Crystal, Symmetry, Case, Method, Remark, Total magnetic moment per atom [μB/atom]
trigonal Pu₂O₂Te, P3̄m1, -, DFT-HSE06, -, 2.0
rhombohedral Mn₂Ni₃ intermetallic, R3̄m, under biaxial strain of -3.6% in the (101̄0) plane, DFT-r2SCAN, doubtful, 1.0
orthorhombic TaWV₂S₈ (tantalum tungsten vanadium sulfide), Pmm2, (010)-layered antiferromagnetic order, r2SCAN+D3(BJ), -, 0.1
SrMnSn, P4/nmm, at 1 GPa, DFT-r2SCAN, -, 0.0